Simulation summary

* ordered Ba0.5Sr0.5Zr0.5Hf0.5O3 (Pmmm, orthorhombic): DFT (PBEsol) E_form -3.43 eV atom⁻¹
* Cu2InScO4 (P2/m, monoclinic): DFT (PBEsol) (remark: doubtful) orientationally averaged effective hole mass (harmonic average) 3.899 mₑ